Computed values

[r2SCAN] Fe4Ni5 (Immm), (010) surface, 17.6 Å film (remark: doubtful: a label or description may not fit the structure that was computed): magnetic moment per atom = 1.74 μ_B/atom
[HSE06] TiFeIrGa (110) (F-43m, #216), t_film = 4.2 Å (remark: doubtful): magnetic moment per atom = 0.40 μ_B/atom
[LDA] HfMnIrRh (110) (F-43m, #216), t_film = 6.6 Å: magnetic moment per atom = 1.05 μ_B/atom
[r²SCAN+D3(BJ)-ATM] VCu2 (100) (I4/mmm, #139), t_film = 8.8 Å: magnetic moment per atom = 0.28 μ_B/atom
[PBEsol] Cs2ScCoBr6 (10-10) (P-3m1, #164), t_film = 19.7 Å: magnetic moment per atom = 0.20 μ_B/atom
[r2SCAN] MnAl2 (Fddd): magnetic moment per atom = 0.74 μ_B/atom
[PBEsol+U] Ag2Cu3F8 (110) (C2/m, #12), t_film = 5.1 Å: magnetic moment per atom = 0.00 μ_B/atom
[HSE06] HfMoO4 (110) (I4_1/amd, #141), t_film = 5.3 Å (remark: doubtful: two programs disagree under PBEsol): magnetic moment per atom = 0.33 μ_B/atom
[PBEsol] HfNbMn2 (110) (P4/mmm, #123), t_film = 8.7 Å: magnetic moment per atom = 0.47 μ_B/atom
[PBEsol] VGeO4 (I41md), (110) surface, 4.4 Å film: magnetic moment per atom = 0.16 μ_B/atom
[PBEsol] Ba2CaFeO6 (110) (Fm-3m, #225), t_film = 5.8 Å: magnetic moment per atom = 0.21 μ_B/atom
[PBEsol] MnFe2Co2 (001) (Fmmm, #69), t_film = 9.9 Å: magnetic moment per atom = 1.74 μ_B/atom
[PBEsol] TbSeO3Cl (010) (Pnma, #62), t_film = 3.5 Å: magnetic moment per atom = 1.00 μ_B/atom
[PBEsol] YMnGe, (001) film, about 14 Å thick (on the ordered crystal's own axes): magnetic moment per atom = 0.66 μ_B/atom
[PBEsol] SrVZnF6 (11-20) (P312, #149), t_film = 5.4 Å: magnetic moment per atom = 0.33 μ_B/atom
[PBEsol] FePt8, (100) film, about 8 Å thick ({110} on the underlying cubic axes), with Cu for the outermost Pt: magnetic moment per atom = 0.47 μ_B/atom
[PBEsol] RhCu5, (010) thin film, about 7 Å thick, with nickel in place of the outermost copper: magnetic moment per atom = 0.38 μ_B/atom
[PBEsol] CuWO4 (P21/c), (001) surface, 7.9 Å film (remark: not the ground state): magnetic moment per atom = 0.16 μ_B/atom
[HSE06] Co12Ni3Pd (P-6m2, #187) (remark: doubtful: the cells may be in different spin or electronic states, so their differences needn't come from the stated change): magnetic moment per atom = 1.54 μ_B/atom
[HSE06] CoNi2Zn (10-10) (R-3m, #166), t_film = 5.8 Å: magnetic moment per atom = 0.90 μ_B/atom
[PBEsol] NiCuF6 (11-20) (R-3, #148), t_film = 4.9 Å: magnetic moment per atom = 0.38 μ_B/atom
[PBEsol] KMnSb (100) (P4/nmm, #129), t_film = 6.8 Å (remark: not the ground state): magnetic moment per atom = 0.99 μ_B/atom
[LDA+U] TiVO4 (I4_1md, #109): magnetic moment per atom = 0.17 μ_B/atom
[PBEsol] Hf6CuTe2, (10-10) film, about 13 Å thick (on the ordered crystal's own axes), with Zr for the outermost Hf (remark: doubtful): magnetic moment per atom = 0.14 μ_B/atom
[HISS] Fe5Ga (C2/m, #12): magnetic moment per atom = 2.30 μ_B/atom
[r2SCAN] Co2PdNi6 (C2/m, #12): magnetic moment per atom = 0.92 μ_B/atom
[PBEsol] CrPd8 (100) (I4/mmm, #139), t_film = 4.1 Å (remark: not the ground state): magnetic moment per atom = 0.34 μ_B/atom
[BEEF-vdW] Fe3Ru5Co2Ni4 (Amm2, #38): magnetic moment per atom = 0.74 μ_B/atom
[r²SCAN+rVV10] elpasolite Rb2NaCrF6 (110), t_film = 5.9 Å: magnetic moment per atom = 0.30 μ_B/atom
[r2SCAN] BaFeRhP2 (100) (I-4m2, #119), t_film = 5.8 Å: magnetic moment per atom = 0.41 μ_B/atom
[MS-PBEl] zircon-type YbVO4 (remark: 4f moments left out): magnetic moment per atom = 0.00 μ_B/atom
[HSE06] Ba2CoN2 (010) (C2/m, #12), t_film = 11.2 Å (remark: doubtful: the cells may be in different spin or electronic states, so their differences needn't come from the stated change): magnetic moment per atom = 0.40 μ_B/atom